Simulation summary

Calculations on InAlP$_2$(001) contacted by MoSi$_2$ with r2SCAN with HSE06 band edges (remark: this method failed a lab check: a barrier's change between two contacts on one III–V crystal; this method failed a lab check: a barrier's change between two nitrides or other such compounds on Si or Ge) yield an electron barrier of 1.22 eV and a hole barrier of 1.01 eV.
With r2SCAN with HSE06 band edges, we obtain for GaN(000-1) contacted by TaGe$_2$ (remark: this method failed its lab check) an electron barrier of 0.63 eV and a hole barrier of 2.52 eV.
With r2SCAN with HSE06 band edges, we obtain for GaSb(100) contacted by VSb$_2$ (remark: this method failed its lab check) an electron barrier of 0.46 eV and a hole barrier of 0.08 eV.
With r2SCAN with HSE06 band edges, we obtain for AlAs(001) contacted by CoGa$_3$ (remark: this method failed its lab check) an electron barrier of 0.77 eV and a hole barrier of 1.22 eV.
With r2SCAN+rVV10 with HSE06 band edges, we obtain for I4/mmm ZrAl3(001) on Fm-3m CaSe(100) (remark: this method failed a lab check: a barrier's change between two metals on one substrate) an electron barrier of 0.94 eV and a hole barrier of 1.90 eV.
Calculations on Ir$_4$Si$_5$(001) on MgF$_2$(100) with r2SCAN+rVV10 with HSE06 band edges (remark: this method failed a lab check: a barrier's change between two metals on one substrate) yield an electron barrier of 2.39 eV and a hole barrier of 7.24 eV.
Calculations on the Nb$_2$O$_5$(100)/Cr(110) interface with r2SCAN+rVV10 with HSE06 band edges yield an electron barrier of 0.40 eV.
With r2SCAN with HSE06 band edges, we obtain for CuSe2 on GaN(000-1) (remark: this method failed its lab check) an electron barrier of 2.15 eV and a hole barrier of 1.01 eV.